Relaxed structures from a DFT study of one impact of a neutral 25 eV N atom on bare monoclinic HfO2(-111); incident along the normal, on a line that passes 0.80 Å from O 1.2 Å below the top and 1.59 Å from Hf 1.2 Å below the top

They can include metastable forms, forms that only their symmetry keeps from distorting, and reference structures, such as a clean host or a free molecule. Many lattices were held, and may come from another functional. Learned potentials proposed many of the starting structures, and made any amorphous part.

A slab after an impact (48 Hf, 1 N and 96 O atoms, net moment 1 μB), relaxed in r2SCAN with the first 27 atoms held:
145
Lattice="11.8704 0 0 -4.9449 11.0328 0 0 0 26" pbc="T T F"
O 7.925 3.174 2
O 2.319 6.852 2
O -3.286 10.529 2
O 10.59 0.416 2.448
O 4.985 4.093 2.448
O -0.62 7.771 2.448
O 4.385 0.5 2.553
O -1.22 4.177 2.553
O 5.045 7.855 2.553
O 8.164 0.628 2.949
Hf 9.442 2.306 2.904
O 2.559 4.306 2.949
Hf 3.837 5.984 2.904
O -3.046 7.983 2.949
Hf -1.768 9.662 2.904
O 1.771 1.988 3.136
O 8.036 5.665 3.136
O 2.431 9.343 3.136
Hf 3.791 2.556 3.16
Hf -1.815 6.234 3.16
Hf 4.451 9.911 3.16
Hf 6.25 0.095 3.445
Hf 0.579 0.316 3.425
Hf 0.645 3.773 3.445
Hf 6.844 3.994 3.425
Hf 6.911 7.45 3.445
Hf 1.239 7.671 3.425
O 5.832 2.098 3.946
O 0.226 5.776 3.946
O 6.49 9.453 3.947
O -0.575 2.204 4.153
O 5.692 5.881 4.154
O 0.086 9.559 4.154
O 8.521 3.061 4.498
O 2.916 6.738 4.499
O -2.69 10.415 4.498
O 3.731 2.903 5.126
O -1.874 6.585 5.127
O 4.39 10.26 5.129
O 6.645 0.16 5.506
O 1.037 3.84 5.504
O 7.303 7.517 5.507
O 0.237 0.271 5.737
O 6.503 3.947 5.743
O 0.899 7.629 5.739
Hf 5.486 2.023 6.059
Hf -0.123 5.704 6.059
Hf 6.142 9.382 6.066
O 4.218 0.414 6.221
O -1.388 4.091 6.22
O 4.878 7.769 6.222
Hf -0.275 2.247 6.279
Hf 5.991 5.926 6.287
Hf 0.389 9.605 6.286
Hf 8.534 3.49 6.49
Hf 2.93 7.175 6.493
Hf -2.676 10.848 6.491
O 9.66 1.673 6.589
O 4.053 5.352 6.591
O -1.549 9.029 6.592
Hf 8.397 0.091 6.773
Hf 2.787 3.774 6.762
Hf -2.82 7.455 6.767
O 1.79 1.822 7.067
O 8.06 5.498 7.066
O 2.452 9.178 7.076
O 7.236 1.918 7.288
O 1.629 5.605 7.283
O -3.976 9.283 7.284
O 4.468 2.841 7.627
O -1.138 6.521 7.629
O 5.128 10.195 7.642
O -0.232 2.672 8.318
O 6.033 6.346 8.324
O 0.432 10.033 8.324
O 8.872 3.579 8.686
O 3.269 7.273 8.691
O -2.344 10.946 8.687
O 8.055 0.014 8.912
O 2.444 3.698 8.893
O -3.159 7.378 8.9
Hf 1.447 1.743 9.185
Hf 7.714 5.417 9.183
Hf 2.119 9.098 9.205
O 6.452 3.833 9.348
O 0.177 0.166 9.362
O 0.842 7.523 9.353
Hf 7.575 2.015 9.485
Hf 1.967 5.702 9.473
Hf -3.645 9.382 9.488
Hf 4.515 3.279 9.657
Hf -1.093 6.958 9.66
O 6.288 8.77 9.744
Hf 5.169 10.609 9.698
O 5.629 1.425 9.754
O 0.023 5.107 9.751
Hf -1.245 3.494 9.88
Hf 5.018 7.175 9.905
Hf -0.587 10.848 9.883
O 9.616 1.559 10.235
O 3.992 5.246 10.213
O -1.616 8.931 10.223
O 3.204 1.689 10.428
O -2.4 5.368 10.425
O 3.851 9.031 10.475
O 0.513 2.62 10.821
O 6.78 6.252 10.823
O 1.146 9.955 10.828
O 7.594 2.459 11.48
O 1.981 6.163 11.469
O -3.644 9.819 11.489
O 4.831 3.326 11.778
O -0.79 7.005 11.786
O 5.526 10.614 11.814
O 10.282 3.445 11.984
O 4.708 7.085 11.986
O -0.944 10.795 12.002
Hf 9.274 1.527 12.542
Hf 3.613 1.781 12.474
Hf 3.67 5.233 12.533
Hf -2.001 5.435 12.477
Hf -1.967 8.891 12.535
Hf 4.211 9.116 12.588
Hf 0.449 3.034 12.771
O 2.482 3.57 12.793
Hf 6.747 6.516 12.801
O -3.138 7.198 12.82
Hf 1.083 10.33 12.783
O 3.09 10.929 12.79
O 1.706 1.285 13.036
O 7.967 4.851 13.009
O 2.311 8.593 13.019
Hf 6.656 3.173 13.086
Hf 1.046 6.909 13.064
Hf -4.492 10.728 13.091
O 5.446 1.359 13.416
O -0.15 5.049 13.404
O 11.142 1.513 13.499
O -0.112 8.791 13.522
O 5.521 5.037 13.552
N 5.89 8.401 13.736
O 8.194 2.331 13.981
O 2.579 6.048 13.959
O -3.044 9.721 13.968
O 5.81 9.649 14.238
